rev-vdW-DF2 predicts that mercury incorporated on the indium sublattice (Hg_{In}) (next to 1 As and 5 Sb) in In7As3Sb4 (C2/m, monoclinic) (1 in 21) has an electronic density of states near the Fermi level (within about 0.4 eV) of 0.530 states/eV per atom.